Crystal	Symmetry	System	measured	Method	Remark	Electron effective mass [m₀]
CsMg3ZnSbAs2	Pmm2	-	-	HSE06	-	0.18
Li2SrGeSe4	I-42m	at 1.5 GPa	-	AM05	-	0.37
C9H14I6N2O4	P2_1, No. 4	-	-	r²SCAN+D3(BJ)	-	2.06
Sn3Pb4SeTe6	C2/m, No. 12	-	-	r2SCAN	-	0.17
Ga5N2P2As	C2, No. 5	C2 site ordering	-	r2SCAN	-	0.11
RbNiO6I	P312, No. 149	-	-	PBEsol+U	-	2.81
RbScSSe	R3m, No. 160	-	-	SCAN+rVV10	-	0.65
Cs2ScI5	P4/mmm, No. 123	uniaxial strain ε = -0.75% along [001]	-	PBEsol	doubtful	2.21
C28H10F8S4	P2_1/c, No. 14	-	-	optB88-vdW	doubtful: the result may owe much to the strain of another method's geometry	4.48
corundum-type Mg4Ta2O9	P-3c1, No. 165	-	-	MS2	-	1.16
C10H10I2CdN6O2	P-1, No. 2	-	-	HSE06+D3(BJ)	doubtful	4.12
Be2CuScTe4	I-42m, No. 121	-	-	PBEsol	-	0.75
Li2AgAsI6	R-3, No. 148	under 2 GPa	-	r2SCAN	doubtful	0.47
double perovskite Ba2YSbO6	Fm-3m, No. 225	-	-	PBEsol	-	0.40
LiBaPb3B3N6	R-3m, No. 166	-	-	mTASK	-	0.40
C20H8F2Mn2O8S2	P-1, No. 2	-	-	LDA	doubtful	5.51
Ag2Ge4O9	Pca2_1, No. 29	-	-	PBEsol	-	0.32
TeO2	C2/c, No. 15	-	-	rev-vdW-DF2	-	0.46
TlAgSe	P4/nmm, No. 129	-	-	r²SCAN+rVV10	-	0.16
Pb3MgS4	Pmn2_1, No. 31	-	-	r2SCAN	-	0.35
TiSOCl6	P-1, No. 2	under 1 GPa	-	r²SCAN+D3(BJ)	-	2.54
Ag4TeO4S	P2_13, No. 198	under 20 GPa	-	PBEsol	-	0.35
Fr4HgP2	R-3m, No. 166	-	-	PBEsol	-	0.23
CTe2	Pbcn, No. 60	-	-	r2SCAN	doubtful	0.73
ordered Si0.375Ge0.625	R3m, No. 160	-	-	PBEsol	-	0.27
C2F6Hg2O6S2	P-1, No. 2	under 6 GPa	-	mBJ	doubtful	7.73
fcc Ar	Fm-3m, No. 225	-	electron mass = 0.45 m_e (solid, from Wannier series of CH3I impurity, impurity exciton spectra)	HSE06+D3	-	0.61
Sr3As2	Immm, No. 71	-	-	TASK	-	0.32
Cd4OS3	Pmn2_1, No. 31	uniaxial strain ε = -3% along [100]	-	r2SCAN	-	0.14
CsLaSn2O6	P4/mmm, No. 123	uniaxial strain ε = -1.5% along [001]	-	r²SCAN+rVV10	-	0.21
Cd2GeSe4	I-42m, No. 121	-	-	vdW-DF-cx	-	0.15
Al3N2As	Cmc2_1, No. 36	under biaxial strain of +0.75% in the (001) plane	-	PBEsol	-	0.33